Formula, Space group, System, observed, Method, Remark, Result
amorphous InGaZnO4, -, "In atom (bonded to 5 O; to 6 O without the defect; 3.64 Å from the defect) at interstitial H (charge +1; as a hydroxyl; nearest metals Zn at 2.3 Å, In at 2.5 Å, In at 2.6 Å, Ga at 2.8 Å and Zn at 3.0 Å)", -, LAK on r²SCAN geometries, "such values missed their lab check, which had only other elements; a learned potential made the glass", ¹¹⁵In C_Q 282 MHz
electron-induced heterolysis SiOCl(OH) → SiOCl⁺ + OH⁻ in the gas phase, -, -, -, CCSD(T)//ωB97X-D3(BJ), not checked against measurements, thermodynamic threshold (T = 0 K) 12.75 eV
Ag, "Fm-3m, cubic", "freestanding [100]-oriented nanowire, 0.57 nm in diameter,, 6 atoms in one repeat length", -, r²SCAN, -, N(E_F) 0.251 states/(eV atom)
anatase TiO2 with 1 Dy for Ti and 1 Ta for Ti in 8 formula units, -, "lowest arrangement found, stress-free, space group P1, the ideal anatase cell's axes a ≤ b, single domain at 0 K and fixed strain", -, GGA-PBEsol, "the same calculation in r2SCAN+rVV10 missed its lab check; functionals disagree on whether it's polar; the cell is polar, so this may be a frozen ferroelectric's response", orientationally averaged static dielectric constant 47.3; a-axis static dielectric constant 58.5; static dielectric tensor component ε_bb 59.3; static permittivity ε_c 24.1
transition state of the gas-phase abstraction Rh(cod)Cp + H → Rh(cyclo[CH2CH2CHCHCH2CHCHCH])Cp + H2, -, "doublet path; cod: 1,5-cyclooctadiene", -, ωB97X-D3(BJ), -, abs(ν_imag) 1335 1/cm; q_Hirshfeld (first reactant fragment) 0.05 e; net spin population (α − β) on the first reactant moiety 0.52
Ru, "P6_3/mmc, hexagonal", -, "Ru (hcp, P63/mmc): cohesive energy 160 kcal/mol (latent heat of sublimation)", r²SCAN+rVV10, -, cohesive energy per atom 6.67 eV/atom
4H-SiC, -, "Si-site Mn, 4H polytype, charge 0, spin 3/2, on the hexagonal site of Si, about C3v symmetry, nucleus: C with 3 Si at 1.84 to 1.85 Å and 1 Mn at 2.00 Å, 2.0 Å from the atom with the most spin", -, HSE, may be spin-contaminated, ¹³C hyperfine tensor eigenvalue with the smallest absolute value -2.28 MHz; middle principal component of the carbon-13 HFC tensor (ordered by magnitude) -2.28 MHz; largest-magnitude principal value of the ¹³C hyperfine tensor 6.52 MHz; core spin-polarisation contribution to the ¹³C Fermi contact term -0.45 MHz
amorphous indium gallium zinc oxide with an atomic ratio of In:Ga:Zn = 2:3:1, -, "In atom (neighbours O at 2.06, 2.10, 2.16, 2.24, 2.27 and 2.36 Å; nearest metal Ga at 3.15 Å; 5.46 Å from the defect) at an O vacancy (charge +1; the missing O was bonded to 1 In and 2 Ga; nearest metals Ga at 1.7 Å, In at 2.1 Å, Ga at 2.3 Å, Ga at 3.2 Å and Ga at 3.7 Å)", -, HSE06 on r²SCAN geometries, not checked against measurements; a learned potential made the glass; this method's Ga and In couplings were 30 to 70% too small in two measured radicals; the isotropic part lacks core polarization; this form is never the stable one in HSE06, isotropic hyperfine constant A_iso of ¹¹⁵In 48.6 MHz; weakest principal hyperfine coupling to the indium-115 nucleus 46.3 MHz; intermediate-magnitude principal value of the ¹¹⁵In hyperfine tensor 46.5 MHz; principal value of A(¹¹⁵In) with the largest magnitude 52.9 MHz